Simulation summary

When monoclinic CeNbO4 is calculated with PBEsol+SOC, the density of states within about 0.4 eV of the Fermi energy is 1.288 states/eV per atom, the largest local magnetic moment (spin contribution) is 0.718 μ_B and the maximum on-site orbital magnetic moment (absolute value) is 0.812 μ_B.
When Sn2PtS6 in #12 is calculated with r²SCAN+D3(BJ), the CBM effective mass is 0.47 mₑ.
When a neutral S-on-Mo antisite in W3MoS2Te6 in Pmm2 (48-atom cell, from the pure elements) is calculated with rVV10, the E_f is 3.51 eV.
When the (100) surface of NiTe in #87 (d_slab = 9.0 Å) is calculated with DFT-r2SCAN, the average nearest-neighbor distance is 2.490 Å, the distance between the top and bottom atomic planes of the slab is 7.432 Å and the shortest nearest-neighbor distance is 2.423 Å.
When WMo2Se3Te3 in Cm is calculated with HSE06+D3, the calculated band-gap energy is 1.38 eV.
We ran DFT-r2SCAN on Pd substituting for Cd in wurtzite CdSe in P63mc (1 in 18) and found that its total magnetic moment per cell is 2 μ_B and its largest local magnetic moment (spin contribution) is 0.869 μ_B.
We ran TPSS on MoGe5N8 in Pm (middle pair) and found that its total magnetic moment per cell is 2 μ_B and its largest local magnetic moment (spin contribution) is 1.966 μ_B.
When the Pd(Y)^{0} defect (site 1 of 2) in Y3Pd12In in #123 (pure-element reservoirs, 32-atom supercell) is calculated with DFT-r2SCAN, the E_f is 3.63 eV.
When Ni substituting for Pt (next to 1 Mn and 11 Pt) in MnPt8 in I4/mmm (1 in 24) is calculated with r²SCAN+rVV10 (remark: doubtful: it includes the strain energy of another functional's geometry), the substitutional energy is 0.03 eV.
When a neutral Ge-on-Si antisite (site 4 of 4) in Ge7Si4C in Cm (36-atom cell) is calculated with GFN1-xTB (tight binding) (remark: doubtful: the cells may differ in a second way, such as a distortion that only some of them made, so their differences needn't come from the stated change), the density of states within about 0.4 eV of the Fermi energy is 0.166 states/eV per atom.
We ran DFT (LDA) on the Au(Ag) defect in NiAgCu2In2 in #156 (1 in every 6 substituted) and found that its density of states within about 0.4 eV of the Fermi energy is 0.347 states/eV per atom.
When Ta2MoGa2 in P4/mbm is calculated with vdW-DF2 (remark: doubtful: it includes the strain energy of another functional's geometry), the E_f is 0.04 eV per atom.
When the (110) surface of CoPd2Al3 in P4/mmm (4.1 Å film) is calculated with DFT-HSE06 (remark: doubtful: it includes the strain energy of another functional's geometry), the E_surf is 1.40 J/m².
We ran MS-B86bl on the Se(N) defect in AgCNS in #58 (25% Se doping) and found that its total magnetic moment per cell is 1 μ_B and its largest local magnetic moment (spin contribution) is 0.351 μ_B.
We ran BLYP on a (10-10) surface slab of La6AlSb2 (thickness: approx. 7 Å, indexing: ordered cell, substitution: Lu for outermost La) (remark: doubtful) and found that its density of states within about 0.2 eV of the Fermi energy is 1.633 states/eV per atom.
We ran DFT-r2SCAN on the (010) surface of Pb3Zn2S5 in C2/m (6.1 Å film) and found that its E_surf is 0.43 J/m².
We ran DFT-r2SCAN on Ba2HfTaO6 in #225 (remark: doubtful) and found that its density of states within about 0.4 eV of the Fermi energy is 0.192 states/eV per atom.
We ran DFT-HSE06 on the Ta(Sc) defect in LaSc2In3 in #123 (1 in every 8 substituted) and found that its density of states within about 0.4 eV of the Fermi energy is 0.605 states/eV per atom.
When Ga2Al2S2TeSe3 in #1 is calculated with MS1 (remark: doubtful: it includes the strain energy of another functional's geometry), the excess enthalpy over a mechanical mixture of Cc GaAlSSe2 and Cc GaAlSTe2 is 3.549 meV atom⁻¹.
We ran optB88-vdW on the In(Zr) defect (site 1 of 2) in HfZrSe2Te2 in #156 (1 in every 6 substituted) and found that its density of states within about 0.4 eV of the Fermi energy is 0.264 states/eV per atom.
We ran DFT-r2SCAN on the (110) surface of AgSnSb in #216 (d_slab = 4.8 Å) and found that its average nearest-neighbor distance is 2.795 Å, its distance between the top and bottom atomic planes of the slab is 2.666 Å and its shortest nearest-neighbor distance is 2.790 Å.
When the (010) surface of BaSrCdPBi in #36 (d_slab = 17.0 Å) is calculated with DFT (LDA), the calculated band-gap energy is 0.00 eV.
We ran DFT-HSE06 on the (110) surface of InHBr in #12 (d_slab = 12.7 Å) (remark: doubtful: the cells may differ in a second way, such as a distortion that only some of them made, so their differences needn't come from the stated change) and found that its electron affinity χ is 2.87 eV.
We ran DFT-PBEsol on the P(N) defect (4-fold site) in NaHCN2 in #57 (12.5% P doping) and found that its calculated max. energy gap near EF is 2.801 eV and its calculated HOMO-LUMO energy gap ΔEHL is 2.801 eV.